Computed values

| Crystal | System | Method | Mo-O Wiberg bond order (bond to the leaving group) | Intrinsic atomic orbital charge on the central Mo [e] | Intrinsic atomic orbital charge on the leaving O [e] | Mo-F Wiberg bond order (forming bond) |
|---|---|---|---|---|---|---|
| TS1 (aqueous Mo–O cleavage by HF2⁻, MoO2(OH)-OMoO2OH cluster model of MoO3) | 6 further explicit waters, etchant at 1 mol/L, a path on which the metal first binds the new group; at this point: Mo-F forms | ωB97M-V/SMD//B3LYP-D4 | 1 | 1.93 | -0.79 | 0.06 |